Simulation summary

Within DFT (PBEsol), a (001) slab of orthorhombic indium telluride (In3Te) (Pnma) (12.9 Å thick) (remark: doubtful) is found to have a near-Fermi-level density of states (DOS, window half-width ≈ 0.2 eV) of 0.378 states/eV per atom.
Within DFT (PBEsol), a neutral Cl vacancy defect in tetragonal ScSr2O3Cl (P4/nmm) (cell size N_atoms = 28) is found to have a net spin magnetic moment per cell of 1.004 Bohr magnetons and a highest spin moment of any atom of 0.045 Bohr magnetons.
tetragonal intermetallic MnNi2Ga3 (P4/mmm) was studied in PET-OMat-S (machine-learned potential) (remark: without LO-TO splitting), where its top zone-centre optical mode equals 243 1/cm.
Within DFT (PBEsol), a Bi-on-Co substitution in epsilon-CoSi (site fraction 1/16) is found to have a ΔE_sub of 8.19 eV.
Within HSE06 hybrid DFT, tetragonal hafnium niobium nitride (Hf4NbN4) (I4/m) is found to have a calculated energy gap of 0.00 eV.
An Os-on-Fe substitution (next to 7 Fe, 3 Ni and 4 P) in triclinic iron nickel phosphide (Fe2NiP) (P1) (site fraction 1/16) was studied in r2SCAN meta-GGA, where its ΔE_sub equals 0.53 eV.
Within BEEF-vdW, cubic intermetallic IrRhZnIn (P-43m) (remark: doubtful) is found to have a near-Fermi-level density of states (DOS, window half-width ≈ 0.4 eV) of 0.393 states/eV per atom.
hexagonal ordered ScTe0.5S0.5 (P63/mmc) was studied in MACE-MPA-0 (machine-learned potential), where its Voigt–Reuss–Hill shear modulus equals 50.83 GPa, its E_Hill equals 124.7 GPa, its elastic stiffness constant C11 equals 131.0 GPa, its elastic stiffness constant C12 equals 42.72 GPa, its elastic stiffness constant C13 equals 50.07 GPa and its elastic stiffness constant C33 equals 136.9 GPa.
A Mo-on-Mg substitution (4-fold site) in trigonal magnesium niobium oxide (Mg3Nb6O11) (P-3m1) (site fraction 1/6) was studied in MS-PBEl (remark: doubtful: the moment doesn't fit the electron count, so bands are partly filled on this k-mesh), where its net spin magnetic moment per cell equals 1.547 Bohr magnetons and its highest spin moment of any atom equals 1.566 Bohr magnetons.
A (010) slab of orthorhombic Zn4MgSe4Te (Imm2) (6.1 Å thick) was studied in HSE06 hybrid DFT, where its calculated minimum direct energy gap equals 2.417 eV.
Within HSE06 hybrid DFT, a (100) slab of tetragonal hafnium zirconium niobium nitride (Hf2ZrNbN4) (I-4m2) (4.5 Å thick) is found to have a vacuum work function of 2.51 eV.
Within DFT (PBEsol), the (010) surface of Ti3In2Se6 (C2/m) (5.3 Å film) is found to have a vacuum work function of 4.57 eV.
Within TM, a neutral Zn vacancy (site 1 of 4) in HgZn2SSe2 (Pm) (24-atom cell, from the pure elements) (remark: doubtful: it includes the strain energy of another functional's geometry) is found to have a ΔE_f of 2.82 eV.
Within HSE06 hybrid DFT, the (100) surface of BeZnS2 (Pna21) (9.3 Å film) is found to have a specific surface energy of 0.49 J/m^2.
Within DFT-LDA, La3Al3Si (Imm2) (remark: doubtful: it includes the strain energy of another functional's geometry) is found to have a ΔE_f of -0.49 eV/atom.
A Si-on-Ga substitution (12-fold site) in cubic intermetallic Y4PtGa12 (Im-3m) (site fraction 1/24) was studied in r2SCAN meta-GGA, where its near-Fermi-level density of states (DOS, window half-width ≈ 0.4 eV) equals 0.264 states/eV per atom.
tetragonal cesium rubidium telluride (CsRbTe) (P4/nmm) was studied in RS-DDH, where its calculated largest spacing between adjacent energy levels near the Fermi level equals 3.612 eV and its calculated energy gap between occupied and unoccupied states equals 3.612 eV.
A neutral Cu vacancy defect in trigonal intermetallic Mg3Y3Cu2Ga (P31m) (cell size N_atoms = 27) was studied in r2SCAN meta-GGA, where its near-Fermi-level density of states (DOS, window half-width ≈ 0.4 eV) equals 0.674 states/eV per atom.
BaSr5In2Ga2Sn4 (C2) was studied in DFT (PBEsol), where its near-Fermi-level density of states (DOS, window half-width ≈ 0.4 eV) equals 0.371 states/eV per atom and its energy relative to the composition-weighted average of Ba3InGaSn2 and Sr3InGaSn2 in their Imm2 forms equals 7.542 meV atom⁻¹.
Within r2SCAN meta-GGA, a Zr-on-La substitution (15-fold site) in orthorhombic lanthanum aluminum oxide (La3AlO) (Cmcm) (site fraction 1/18) is found to have a near-Fermi-level density of states (DOS, window half-width ≈ 0.4 eV) of 0.779 states/eV per atom.
Within rigid-ion Morse (force field), monoclinic Mg2SiGeO6 (Cm) (remark: doubtful: it relaxed to a cell whose proportions differ from the given one's by over 8%) is found to have a mean atomic volume of 10.5 Å³/atom.
Within HSE06 hybrid DFT, a neutral Zn-on-Te antisite in Cd2ZnS2Te (Cm) (36-atom cell) is found to have a calculated largest spacing between adjacent energy levels near the Fermi level of 1.179 eV and a calculated energy gap between occupied and unoccupied states of 1.179 eV.
Within HSE06 hybrid DFT, a B-on-Ge substitution in tetragonal ZnAg2GeSe4 (I-4) (site fraction 1/5) is found to have a calculated largest spacing between adjacent energy levels near the Fermi level of 1.325 eV and a calculated energy gap between occupied and unoccupied states of 0.000 eV.
A (010) slab of monoclinic intermetallic Pd4CuSn (C2/m) (12.9 Å thick) was studied in SOGGA (remark: doubtful), where its near-Fermi-level density of states (DOS, window half-width ≈ 0.2 eV) equals 0.434 states/eV per atom.
Within DFT (PBEsol), a neutral P-on-Ge antisite in tetragonal GeP (cell size N_atoms = 32) is found to have a near-Fermi-level density of states (DOS, window half-width ≈ 0.4 eV) of 0.243 states/eV per atom.
Within r²SCAN+D3(BJ)-ATM, Ti6PtIn (Pm-3) is found to have a near-Fermi-level density of states (DOS, window half-width ≈ 0.4 eV) of 1.107 states/eV per atom.
CaLa (P4/nmm) was studied in mBEEF, where its near-Fermi-level density of states (DOS, window half-width ≈ 0.2 eV) equals 1.282 states/eV per atom.
Within DFT-LDA, a (110) slab of tetragonal ordered Ge0.25Si0.75 (I-42d) (hydrogen-terminated film, 3.9 Å thick) is found to have an electron affinity χ of 3.12 eV.
A (10-11)-oriented film of intermetallic RuRh (~9 Å slab cut parallel to {20-21} of the hexagonal parent structure, with Ni occupying the outermost Rh sites) was studied in HISS, where its vacuum work function equals 4.70 eV.
rhombohedral ordered W1.5Mo1.5Al (R32) was studied in HSE06 hybrid DFT, where its near-Fermi-level density of states (DOS, window half-width ≈ 0.4 eV) equals 0.332 states/eV per atom.
A (100) slab of tetragonal ytterbium copper silicide (YbCu2Si2) (I4/mmm) (3.9 Å thick) was studied in HISS (remark: doubtful), where its near-Fermi-level density of states (DOS, window half-width ≈ 0.2 eV) equals 0.476 states/eV per atom.
Within HSEsol, a (11-20) slab of hexagonal tantalum tungsten carbide (TaWC2) (P-6m2) (4.4 Å thick) is found to have a calculated energy gap of 0.00 eV.